1. Bi1 Ca2 Ho1 Mn4 O12 (Pm): r²SCAN (remark: 4f moments left out) net spin moment 0.70 μB/atom
2. S2 Sc4 Se3 (C2/m): r²SCAN+rVV10 net spin moment 0.00 μB/atom
3. Fe1 O6 Pd1 Sr2 (P2<sub>1</sub>/c): r²SCAN+U net spin moment 0.00 μB/atom
4. germanium disulfide (GeS<sub>2</sub>) (I-42d): rev-vdW-DF2 net spin moment 0.00 μB/atom
5. Al2 Ge1 H2 O6 (C2/c): r²SCAN net spin moment 0.00 μB/atom
6. Ca2 In1 O6 Ta1 (P2<sub>1</sub>/c): r²SCAN+rVV10 net spin moment 0.00 μB/atom
7. Cu2 Hf1 (I4/mmm): r²SCAN net spin moment 0.00 μB/atom
8. Pt1 Sr3 Zn3 (Imm2): r²SCAN net spin moment 0.00 μB/atom
9. Ag2 Ba2 Se3 (C2/m): r²SCAN+rVV10 net spin moment 0.00 μB/atom
10. Al4 Fe2 O9 (P-3c1): r²SCAN+U net spin moment 0.00 μB/atom
11. Br1 Nb1 Te4 (C2/c): r²SCAN+rVV10 net spin moment 0.00 μB/atom
12. Pd4 Th1 (Imma): r²SCAN net spin moment 0.00 μB/atom
13. O32 Rb2 Ta15 (R-3): r²SCAN net spin moment 0.02 μB/atom
14. Al1 Nd3 S6 (Cmc2<sub>1</sub>): HSE06+D3 (remark: 4f moments left out) net spin moment 0.00 μB/atom
15. O4 V1 Zn2 (Imma): r²SCAN net spin moment 0.00 μB/atom
16. Cu3Au-type Mg<sub>3</sub>In: r²SCAN net spin moment 0.00 μB/atom
17. Dy1 Ge1 Mn1 (Pnma): r²SCAN (remark: 4f moments left out) net spin moment 0.00 μB/atom
18. Co1 Cu3 Dy4 (Pmm2): r²SCAN (remark: 4f moments left out; the magnetic order is undecided) net spin moment 0.00 μB/atom
19. Ga3 Te1 (R-3m): GGA-PBEsol net spin moment 0.00 μB/atom
20. Au1 Ga1 Sm1 (Pnma): r²SCAN (remark: 4f moments left out) net spin moment 0.00 μB/atom
21. Pa1 Pd12 Sc3 (Im-3m): r²SCAN net spin moment 0.00 μB/atom
22. Al4 Co1 Sc2 Si2 (I4/mmm): r²SCAN net spin moment 0.00 μB/atom
23. Cd1 O4 Ru1 (P2/c): r²SCAN net spin moment 0.00 μB/atom
24. Ag2 F7 Zr1 (Cmcm): PBE0 net spin moment 0.00 μB/atom